{"formula": "Be + S⁺ dissociation channel of gas-phase BeS⁺", "xc": "ωB97M-V//ωB97X-D3(BJ)", "remark": "not checked against measurements", "energy change on dissociation at 0 K [eV]": 4.70}
{"formula": "the gas-phase dissociation HCOOMe⁺ → OCH3 + HCO⁺", "case": "parent molecule: methyl formate", "xc": "ωB97M-V//ωB97X-D3(BJ)", "remark": "not checked against measurements", "energy change on dissociation at 0 K [eV]": 1.75}
{"formula": "anion dissociation (RhF(CO)2⁻ → Rh(CO)2 + F⁻, gas phase)", "xc": "ωB97M-V//ωB97X-D3(BJ)", "remark": "not checked against measurements", "energy change on dissociation at 0 K [eV]": 2.92}
{"formula": "the gas-phase dissociation Bi(OH)3⁻ → Bi(OH)2⁻ + OH", "xc": "ωB97M-V//ωB97X-D3(BJ)", "remark": "not checked against measurements", "energy change on dissociation at 0 K [eV]": 2.61}
{"formula": "PCl2⁺ formation from gaseous POCl2⁺ by neutral loss of O", "xc": "ωB97M-V//ωB97X-D3(BJ)", "remark": "not checked against measurements", "energy change on dissociation at 0 K [eV]": 4.45}
{"formula": "formation of the OH⁻ fragment ion from gas-phase La(OH)2⁻ by neutral loss of La(OH)", "xc": "ωB97M-V//ωB97X-D3(BJ)", "remark": "not checked against measurements", "energy change on dissociation at 0 K [eV]": 4.00}
{"formula": "anion dissociation (SeH(CF3)⁻ → Se(CF3) + H⁻, gas phase)", "xc": "ωB97M-V//ωB97X-D3(BJ)", "remark": "not checked against measurements", "energy change on dissociation at 0 K [eV]": 2.67}
{"formula": "gas-phase dissociation MgCp2⁺ → MgCp + Cp⁺", "xc": "ωB97M-V//ωB97X-D3(BJ)", "remark": "not checked against measurements", "energy change on dissociation at 0 K [eV]": 3.85}
{"formula": "gas-phase dissociation CF2=CH⁺ → CF2⁺ + CH", "case": "parent molecule: 2,2-difluorovinyl radical", "xc": "ωB97M-V//ωB97X-D3(BJ)", "remark": "not checked against measurements; a ground state's spin is unsure", "energy change on dissociation at 0 K [eV]": 6.10}
{"formula": "the gas-phase dissociation PtOF⁻ → PtO⁻ + F", "xc": "ωB97M-V//ωB97X-D3(BJ)", "remark": "not checked against measurements; unsure, as CCSD(T) disagrees", "energy change on dissociation at 0 K [eV]": 5.41}
{"formula": "the gas-phase dissociation IrCp(C2H4)⁺ → IrCp + C2H4⁺", "xc": "ωB97M-V//ωB97X-D3(BJ)", "remark": "not checked against measurements; unsure, as CCSD(T) disagrees", "energy change on dissociation at 0 K [eV]": 6.27}
{"formula": "formation of the NH2⁻ fragment ion from gas-phase SnH2(NH2)⁻ by neutral loss of SnH2", "xc": "ωB97M-V//ωB97X-D3(BJ)", "remark": "not checked against measurements", "energy change on dissociation at 0 K [eV]": 3.18}
{"formula": "gas-phase dissociation Sn(allyl)Cl3⁻ (in loosely held pieces) → Sn(allyl)Cl2 + Cl⁻", "xc": "ωB97M-V//ωB97X-D3(BJ)", "remark": "not checked against measurements", "energy change on dissociation at 0 K [eV]": 2.08}
{"formula": "the gas-phase dissociation HfCpH⁺ → HfH⁺ + Cp", "xc": "ωB97M-V//ωB97X-D3(BJ)", "remark": "not checked against measurements; spin-contaminated", "energy change on dissociation at 0 K [eV]": 5.08}
{"formula": "gas-phase dissociation RuCpMe(CO)⁻ → RuMe(CO)⁻ + Cp", "xc": "ωB97M-V//ωB97X-D3(BJ)", "remark": "not checked against measurements; a ground state's spin is unsure", "energy change on dissociation at 0 K [eV]": 3.96}
{"formula": "gas-phase dissociation InMe(NH2)2⁻ → In(NH2)2⁻ + CH3", "xc": "ωB97M-V//ωB97X-D3(BJ)", "remark": "not checked against measurements", "energy change on dissociation at 0 K [eV]": 1.24}
{"formula": "the gas-phase dissociation TeH(tBu)⁺ → TeH⁺ + tBu", "xc": "ωB97M-V//ωB97X-D3(BJ)", "remark": "not checked against measurements", "energy change on dissociation at 0 K [eV]": 3.04}
{"formula": "the gas-phase dissociation BH3(NH3)⁺ → BH2(NH3) + H⁺", "xc": "ωB97M-V//ωB97X-D3(BJ)", "remark": "not checked against measurements", "energy change on dissociation at 0 K [eV]": 8.68}
{"formula": "the gas-phase dissociation Rh(CO)(NH3)⁻ → Rh(CO)⁻ + NH3", "xc": "ωB97M-V//ωB97X-D3(BJ)", "remark": "not checked against measurements; unsure, as CCSD(T) disagrees", "energy change on dissociation at 0 K [eV]": 0.90}
{"formula": "gas-phase dissociation Ag(CNMe)⁻ (in loosely held pieces) → Ag⁻ + CNMe", "case": "CNMe: methyl isocyanide", "xc": "ωB97M-V//ωB97X-D3(BJ)", "remark": "not checked against measurements", "energy change on dissociation at 0 K [eV]": 0.44}
{"formula": "CoClBr2⁻(g) → CoClBr⁻(g) + Br(g)", "xc": "ωB97M-V//ωB97X-D3(BJ)", "remark": "not checked against measurements; unsure, as CCSD(T) disagrees", "energy change on dissociation at 0 K [eV]": 3.05}
{"formula": "the gas-phase dissociation RuOF3⁻ → RuOF2⁻ + F", "xc": "ωB97M-V//ωB97X-D3(BJ)", "remark": "not checked against measurements; a ground state's spin is unsure", "energy change on dissociation at 0 K [eV]": 3.98}
{"formula": "reaction PtCl2(CO)2⁺(g) → PtCl2(CO)⁺(g) + CO(g)", "xc": "ωB97M-V//ωB97X-D3(BJ)", "remark": "not checked against measurements", "energy change on dissociation at 0 K [eV]": 1.90}
{"formula": "the gas-phase dissociation AlHFCl⁻ → AlHCl⁻ + F", "xc": "ωB97M-V//ωB97X-D3(BJ)", "remark": "not checked against measurements", "energy change on dissociation at 0 K [eV]": 5.72}